DFT results

formula & space group & case & method & remark & result \\
\hline
monoclinic Ti₈CN₃ & C2/m & (20-1) face & r2SCAN meta-GGA & on (20−1), next to Ti & kinetic barrier to dissociation of surface-bound NH₃ with the r2SCAN meta-GGA 0.22 eV; r2SCAN final-state (FS) energy of NH₃ split into neighbouring adsorbates -2.65 eV; NH₃ dissociation TS energy (r2SCAN) -0.709 eV \\
orthorhombic ordered InAs₀.₂₅P₀.₇₅ & Amm2 & - & r²SCAN+rVV10 & - & bulk elastic modulus 68 GPa \\
Ba2MgSi2O7 & P-421m & (001) surface & band alignment in G0W0 (on r²SCAN's bands) & about 3.3 eV more on a face of like energy & ionization energy (G0W0) 5.16 eV; EA (G0W0) -2.43 eV; VBO for holes coming from CdTe (G₀W₀, most stable face) -1.14 eV; G0W0 barrier min(Φe, Φh) for injection from CdTe -1.14 eV \\
triclinic Sr₁₅Ni₁₆ZrO₄₈ & P1 & - & r²SCAN+U & - & heat of formation -1.88 eV atom⁻¹ \\